Calculated properties

r2SCAN meta-GGA gives an In3GaNAs3(010) slab in No. 8 (4.0 Å slab) an average nearest-neighbor distance of 2.241 Å, a z_max − z_min of the slab's atomic positions of 3.236 Å and a separation of the closest pair of atoms of 1.865 Å.

r2SCAN meta-GGA gives a neutral oxygen vacancy (next to 1 Mo) in MoIn2SbO8 in No. 65 (supercell size: 24 atoms, reference: pure elements) (remark: not the ground state) a defect formation enthalpy ΔH_f of 4.46 eV.

HSE06 hybrid DFT predicts that Ni7Cu5 intermetallic in No. 25 (remark: doubtful: it includes the strain energy of another functional's geometry) has an E_f of 0.02 eV per atom.

DFT (PBEsol) predicts that neutral nickel on the gallium site in La2Ni3Ga2 intermetallic in No. 11 (28-atom host supercell) has a density of states within about 0.4 eV of the Fermi energy of 0.699 states/eV per atom.

MACE-MPA-0 (machine-learned potential) gives Ba2Ga4PSe7 in C222 (close pair) an energy change ΔE on forming the pair from isolated defects of 0.111 eV.

BEEF-vdW gives the (100) surface of MnNi3 intermetallic in No. 139 (5.2 Å slab) (remark: not the ground state) an E_vac − E_F of 4.87 eV.

PET-MAD-S 1.6 (machine-learned potential) predicts that gallium substituting for zinc (site 1 of 2) in ordered Cd0.4Zn0.6Se in No. 119 (substitution level 1/9) has a substitution energy E_sub of 0.76 eV.

r²SCAN+SOC gives gallium substituting for silicon in Zr2TaSiC4 in No. 156 (substitution level 1/4) a density of states within about 0.4 eV of the Fermi energy of 0.284 states/eV per atom.

DFT-LDA predicts that the (100) surface of tantalum tungsten oxide (TaWO4) in No. 31 (4.1 Å slab) has a computed band gap E_g of 0.00 eV.

HSE12s predicts that a (100) film of HfTi2Al2 (about 7 Å thick (on the ordered crystal's own axes), with Ga for the outermost Al) has an E_vac − E_F of 4.00 eV.

r²SCAN+D4 gives ordered Cd0.25Hg0.75S in No. 215 (remark: doubtful: it includes the strain energy of another functional's geometry) an E_f of -0.38 eV per atom.

r2SCAN meta-GGA gives tellurium substituting for arsenic in chalcopyrite cadmium tin arsenide (substitution level 1/20) a cell parameter a of 6.174 Å, a lattice constant c of 12.13 Å, an average distance from the dopant site to its 4 nearest neighbors of 2.899 Å and a per-atom volume change ΔV/V_0 of 1.734 %.